Simulation summary

| Formula | Symmetry | System | Theory | Remark | Result |
|---|---|---|---|---|---|
| amorphous InGaZnO4 | - | O atom (neighbours Zn at 1.95 Å (which has 4 O), Ga at 1.96 Å (5 O), Zn at 2.05 Å (5 O), In at 2.13 Å (5 O); 2.54 Å from the defect) at interstitial H (charge -1; as H on metal; nearest metals Zn at 1.7 Å, In at 1.8 Å, Ga at 2.9 Å, Zn at 3.0 Å and In at 3.2 Å) | LAK ΔSCF on r2SCAN geometries | not checked against measurements; a learned potential made the glass; usually not the lowest form at this charge; includes a lasting rearrangement of the glass; without the cell's charged background, about 0.2 eV higher per unit of positive charge | core-electron binding energy shift ΔCEBE of O 1s from the O mean in the defect-free film -0.63 eV |
| monoclinic HfO2(010) between TiN(001) electrodes with 3.7 more O per nm² | - | O atom (bonded to 4 Hf at 2.05 to 2.22 Å; 2.6 Å from the defect's centre; 4.5 Å into the monoclinic HfO2(010) from the electrode's outer plane) at interstitial O (2.0 Å into the monoclinic HfO2(010) from the electrode's outer plane) in a stack | r2SCAN ΔSCF | atoms' shifts narrowly missed their lab check; one small model of the interface; includes a wider rearrangement of the stack; the shift's zero is unsure by a few tenths of an eV | binding-energy shift of the O 1s photoelectron line from its mean position in defect-free m-HfO2(010) at 3–5.5 Å from the metal 0.46 eV |
| amorphous In-Ga-Zn oxide (In:Ga:Zn = 10:1:1) | - | O atom (of a hydroxyl; neighbours Zn at 1.97 Å (which has 4 O), In at 2.28 Å (6 O), In at 2.45 Å (6 O); H at 0.992 Å; 0.99 Å from the defect) at interstitial H (charge -1; as a hydroxyl; nearest metals In at 2.6 Å, Zn at 2.6 Å, In at 2.7 Å, In at 2.8 Å and Zn at 2.9 Å) | r2SCAN ΔSCF | a learned potential made the glass; it may ionize in a larger cell; metals trap two of the electrons, and in HSE06 such forms are almost never as stable as charge +1; without the cell's charged background, about 0.2 eV higher per unit of positive charge | core-electron binding energy shift ΔCEBE of O 1s from the O mean in the defect-free film 1.42 eV |
| HfZrO4 | Pc | vacancy of Zr next to interstitial H, polar orthorhombic phase, Hf and Zr in alternate (001) planes, charge -3, atom: O with 2 Hf at 2.06 to 2.09 Å and 1 Zr at 2.13 Å, 2.3 Å from the defect | PBEsol ΔSCF on r2SCAN geometries | such values missed their lab check | O 1s BE shift referenced to the same crystallographic site in the pristine host -1.16 eV; O 1s XPS chemical shift vs. the mean of all oxygen sites in the defect-free crystal -0.93 eV |
| amorphous indium gallium oxide with an atomic In:Ga ratio of 1:1 | - | O atom (of a hydroxyl; neighbours Ga at 1.90 Å (which has 4 O), Ga at 1.90 Å (4 O); H at 1.002 Å; 1.0 Å from the defect) at an O vacancy holding two H (charge +2; as one H on metal and a hydroxyl; the missing O was bonded to 1 In and 2 Ga; nearest metals In at 2.0 Å, Ga at 2.2 Å, Ga at 2.2 Å, Ga at 3.2 Å and In at 3.3 Å) | HSE06 ΔSCF on r2SCAN geometries | a learned potential made the glass; the structure isn't a minimum in HSE06; without the cell's charged background, about 0.2 eV higher per unit of positive charge | core-electron binding energy shift ΔCEBE of O 1s from the O mean in the defect-free film 1.67 eV |
| monoclinic HfO2 | P21/c | As on O's site, charge -1, on the O site with 3 Hf at 2.04 to 2.14 Å, atom: O with 3 Hf at 2.08 to 2.18 Å and 1 O at 2.64 Å, 2.7 Å from the defect | HSE06 ΔSCF on r2SCAN geometries | such values missed their lab check | O 1s BE shift referenced to the same crystallographic site in the pristine host -0.72 eV; O 1s XPS chemical shift vs. the mean of all oxygen sites in the defect-free crystal -0.98 eV |
| hydroxylated α-cristobalite SiO2(101) (single silanols, 4.9 OH/nm²) | - | O atom (in C10H11HfO; bonded to H and Hf; accepting an H bond from O, donating an H bond to O) of the adsorbed product of the step O-Hf(C5H5)2Cl* + H2O → O-Hf(C5H5)2(OH)* + HCl (earlier: HfCp2Cl2 binds at O-H and loses Cl as HCl), adsorbed at an areal density of 0.61/nm² | PBEsol ΔSCF on r2SCAN+rVV10 geometries | not checked against measurements; the product may have lower forms | O 1s CLS relative to O coordinated to 2 H in an isolated H2O molecule -2.98 eV |
| amorphous SiO2 on amorphous InGaZnO4 (model 2) | - | O atom (bonded to 1 H at 0.98 Å and 1 Si at 1.66 Å with an angle of 114°; bonded to the added H; 0.5 Å into the amorphous InGaZnO4 from the interface) at an O vacancy with added H (charge +3; 0.4 Å into the amorphous InGaZnO4 from the interface) in a stack | r2SCAN ΔSCF on HSE06 geometries | atoms' shifts narrowly missed their lab check; one small model of the interface; includes a wider rearrangement of the stack; atoms move off their sites; the passivant doesn't stay bonded at the defect | ΔBE(O 1s) vs. the interior mean of defect-free amorphous InGaZnO4 3.69 eV |
| alpha-Al2O3 | - | complex of Ge substituting for Al and an Al-site vacancy, charge -2, atom: O with 2 Al at 1.80 Å and 1 Ge at 1.85 Å, 1.9 Å from the defect | PBEsol ΔSCF on r2SCAN geometries | such values missed their lab check | O 1s core-level shift relative to the perfect crystal -1.02 eV |
| clean Ru(0001) surface | - | O atom (bonded to Ru, and to 2 Ru of the surface; one of 2 alike) of intact adsorbed RuO4, adsorbed at an areal density of 0.99/nm² | RPBE ΔSCF on r2SCAN+rVV10 geometries | not checked against measurements; partly dissociated, with a bond stretched by over 18%; at best metastable, as a reacted form is lower | chemical shift of the oxygen 1s binding energy relative to oxygen bonded to ruthenium in RuO4 vapour, corrected by adding the work function of the adsorbate-free surface -4.55 eV |
| (001) silicon with HfO2 over a nitrogen-containing SiO2 interlayer | - | O atom (bonded to 3 Hf at 2.03 to 2.06 Å; 4.8 Å into the amorphous HfO2 from the SiO2/HfO2 interface nearest the channel's lower face) in a stack | HSE06 ΔSCF | atoms' shifts narrowly missed their lab check; one small model of the interface; includes this model's interface dipole | O 1s CLS (ref. mean BE inside a-SiO2 on the upper channel surface) -1.58 eV |
| orthorhombic Hf0.5Zr0.5O2 between TiN(111) electrodes with 5.6 more O per nm² | - | O atom (bonded to 2 Zr at 2.10 to 2.43 Å and 2 Hf at 2.13 to 2.33 Å; 4.0 Å into the orthorhombic Hf0.5Zr0.5O2 from the electrode's outer plane that the polarization points away from) in a stack | LAK ΔSCF on r2SCAN geometries | atoms' shifts narrowly missed their lab check; one small model of the interface; the oxide has a head-to-head domain wall; the shift's zero is unsure by a few tenths of an eV | O 1s binding energy minus its mean in orthorhombic Hf0.5Zr0.5O2 at a distance of 3 to 5.5 Å from the metal -0.17 eV |